SiO2 on (001) silicon (model 4), O atom (bonded to 2 Si at 1.62 to 1.66 Å with an angle of 132°; 3.5 Å from the defect's centre; 1.2 Å into the amorphous SiO2 from the interface) at a Si dangling bond (backed by three Si, a model of the Pb1 centre) (charge -1; 0.5 Å into the Si from the interface) in a stack by PBEsol ΔSCF on HSE06 geometries (remark: atoms' shifts narrowly missed their lab check; one small model of the interface) -> ΔBE(O 1s) vs. the interior mean of defect-free amorphous SiO2 -1.25 eV, initial-state contribution to the O 1s core-level shift relative to the mean line position inside defect-free amorphous SiO2 -0.48 eV, ΔBE(O 1s), final-state component, w.r.t. avg. BE inside defect-free a-SiO2 -0.77 eV
monoclinic IGZO [#10], vacancy–aluminum defect pair (VZn–AlZn), Ga and Zn ordered in rows, charge -1, atom: O with 3 In at 2.09 to 2.10 Å, 2.0 Å from the defect by PBEsol ΔSCF on r²SCAN geometries (remark: such values missed their lab check) -> O 1s core-level shift relative to the same site in the perfect crystal -1.11 eV, O 1s BE shift referenced to the mean over O sites in the pristine host -1.35 eV